Calculated properties

antiperovskite Co3CuN
functional: hybrid DFT (HSE06)
maximum site-projected spin moment: 1.861 μB

Ta3Mo [P21/m]
functional: hybrid DFT (HSE06)
DOS within ~0.2 eV of E_F: 0.737 states/eV per atom

Hf3Rh2In3 [P31m, trigonal], neutral vacant In site, 48-atom host supercell
functional: DFT-PBEsol
DOS within ~0.4 eV of E_F: 0.496 states/eV per atom

ordered Pt3Ga0.5Al0.5 [P4/mmm, tetragonal]
functional: DFT (r2SCAN)
DOS within ~0.4 eV of E_F: 0.561 states/eV per atom

BaRh2Ge2 [I4/mmm], (101) surface, 7.9 Å film
functional: DFT (r2SCAN)
mean NN distance: 2.606 Å
separation of the film's two opposite outermost atomic planes: 6.473 Å
separation of the closest pair of atoms: 2.360 Å

CaMnFeSi2 [I-4m2, tetragonal], (100) surface, 3.8 Å thick
functional: DFT-PBEsol
maximum site-projected spin moment: 3.017 μB

rock-salt gallium(III) nitride [Fm-3m, cubic], (110) surface, 7.5 Å thick
functional: HSE12
calculated E_g^dir: 0.792 eV
measured: bulk GaN (hexagonal, P63mc): band gap = 3.4 eV

distrontium silicate [P21/m, monoclinic]
functional: DFT (LDA)
calculated bandgap: 4.3 eV

Ir2HgO6 [P-31m]
functional: DFT (r2SCAN)
DOS within ~0.4 eV of E_F: 0.590 states/eV per atom
spin polarization around the Fermi energy: -6.21 %
maximum site-projected spin moment: 0.598 μB

TiPt6Ga [P4/mmm, tetragonal], neutral antisite Ga on the Pt sublattice (next to 2 Ga, 8 Pt and 2 Ti), 32-atom host supercell
functional: hybrid DFT (HSE06)
DOS within ~0.4 eV of E_F: 0.261 states/eV per atom

Ba3Au2Ge4 [C2/m], (110) surface, 8.3 Å film
functional: hybrid DFT (HSE06)
calculated bandgap: 0.0 eV

Bi3Te2Se [P-3m1, trigonal], neutral vacant Se site, 36-atom supercell, referenced to the pure elements
functional: hybrid DFT (HSE06)
remark: doubtful: it includes the strain energy of another functional's geometry
ΔE_f: 2.1 eV

Sc2Mn3Fe [P63/mmc], neutral Sc-on-Fe antisite, 36-atom cell
functional: DFT-PBEsol
DOS within ~0.4 eV of E_F: 1.117 states/eV per atom
spin polarization around the Fermi energy: 2.43 %
total magnetic moment per cell: 5.026 μB
maximum site-projected spin moment: 0.979 μB

Ti5Mo3 [P4/mmm, tetragonal], (110) surface, 9.0 Å thick
functional: DFT (LDA)
remark: doubtful: it includes the strain energy of another functional's geometry
specific surface energy: 2.4 J m⁻²

CoAgAl3 [P3m1, trigonal], substitutional Sn on the Al site (8-fold site), 1 out of 18
functional: PET-OMAD-S (machine-learned potential)
ΔE_sub: 0.4 eV

PdCu2Se4 [Imma, orthorhombic], neutral antisite Cu on the Se sublattice (next to 2 Cu and 2 Pd), 28-atom supercell, referenced to the pure elements
functional: hybrid DFT (HSE06)
remark: doubtful: it includes the strain energy of another functional's geometry
ΔE_f: 1.0 eV

Sr2RuGa3 [P63/mmc, hexagonal]
functional: optPBE-vdW
DOS within ~0.4 eV of E_F: 0.599 states/eV per atom

Sr3Ag8Sn [Cm, monoclinic], neutral vacant Ag site (site 1 of 4), 36-atom host supercell
functional: DFT-PBEsol
DOS within ~0.4 eV of E_F: 0.414 states/eV per atom

Ti3AuC [Cmcm, orthorhombic], neutral antisite Ti on the Au sublattice, 30-atom host supercell
functional: hybrid DFT (HSE06)
DOS within ~0.4 eV of E_F: 0.541 states/eV per atom

Y4Ru2Ag [R-3m, rhombohedral]
functional: optB88-vdW
DOS within ~0.2 eV of E_F: 0.491 states/eV per atom

B2 RhAl [Pm-3m], Nb substituting for Al, 1 in 16
functional: r2SCAN+D3(BJ)-ATM
DOS within ~0.4 eV of E_F: 0.437 states/eV per atom

HfPd2P2 [P-3m1, trigonal], (11-20) surface, 3.9 Å thick
functional: DFT (LDA)
remark: doubtful: it includes the strain energy of another functional's geometry
specific surface energy: 1.4 J m⁻²

GdPd2O4 [I41/a]
functional: hybrid DFT (HSE06)
DOS within ~0.4 eV of E_F: 0.148 states/eV per atom
spin polarization around the Fermi energy: 1.57 %
maximum site-projected spin moment: 6.942 μB

In3GaNAs3 [Cm, monoclinic]
functional: DFT-PBEsol
volume per atom: 23 Å³ per atom